DFT results

At the DFT-PBEsol level, AgZn2Ga (space group P4/mmm) shows a formation energy from the elements of -0.01 eV per atom.